Computed values

Within r²SCAN with spin-orbit coupling, tetragonal AuInSnTe4 (space group I-4) is found to have a Rashba coefficient of the valence edge in r2SCAN of 1.83 eV Å and a valley splitting of the valence edge in r2SCAN of 0.000 meV.
Within r²SCAN with spin-orbit coupling, monoclinic HfSeS2 (space group Pm) is found to have a Rashba coefficient of the valence edge in r2SCAN of 0.65 eV Å and a valley splitting of the valence edge in r2SCAN of 0.000 meV.
Within r²SCAN with spin-orbit coupling, triclinic NaPb3SbS5 (space group P1) is found to have a Rashba coefficient of the valence edge in r2SCAN of 0.66 eV Å and a valley splitting of the valence edge in r2SCAN of 0.000 meV.